Simulation summary

| compound | system | functional | remark | result |
|---|---|---|---|---|
| HF₂⁻ attack on Si(SiH₃)₃–Br (molecular model of silicon after a halogen etch) in water with rupture of the Si–Br bond | no further explicit waters, etchant at 1 mol/L, associative path | ωB97M-V/SMD//B3LYP-D4 | this method missed its lab check; with so few waters the separated reactants lie too high, so the etchant seems too reactive | electronic energy of the intermediate (IM, adduct) relative to the separated-reactant asymptote -82.5 kJ/mol; electronic energy change from the isolated reactants to the product complex -91.9 kJ/mol |
| acid hydrolysis of the Ge–O bond in the SiGe cluster model Ge(SiH₃)₃-OH by aqueous H₃O⁺ | with 3 extra explicit water molecules and 1 M etchant, via an associative route | ωB97M-V/SMD//B3LYP-D4 | this method missed its lab check; a structure keeps a stray imaginary mode | electronic energy of the intermediate (IM, adduct) relative to the separated-reactant asymptote -44.2 kJ/mol |